Computed values

r2SCAN gives monoclinic Li$_{6}$BrCl$_{5}$ in #12 a m$_{e}$* (DOS) of 0.46 mₑ, a 300 K effective density of conduction-band states N$_{C}$ of 7.8e+18 per cm³, an energy difference between the first and second conduction bands of 0.30 eV, an effective mass of a hole (m*$_{h}$) of 1.7 mₑ, a DOS effective mass m*$_{DOS}$ (holes) of 2.7 mₑ and a valence-band effective DOS at 300 K of 1.1e+20 per cm³. r2SCAN predicts that NbRuRhGa in I-4m2 has a Ga NQCC (absolute value) of 4.54 MHz and a highest NQR transition frequency for Ga of 2.27 MHz.